Calculated properties

| crystal | functional | remark | separation work [J/m²] |
|---|---|---|---|
| (001) twin grain boundary of β-Ga2O3 | PBEsol | not checked against measurements; the cut leaves faces that lie above the crystal's plain ones | 2.48 |
| Σ27 (115)[1-10] symmetric tilt grain boundary in diamond-cubic Ge | HSE06 | not checked against measurements | 1.77 |
| rock-salt TaC Σ3 (22-1)/(001)[1-10] asymmetric tilt grain boundary | PBEsol | not checked against measurements; may not be converged | 3.73 |
| Σ53 (720)[001] symmetric tilt grain boundary in fcc Ir | r2SCAN | not checked against measurements | 4.62 |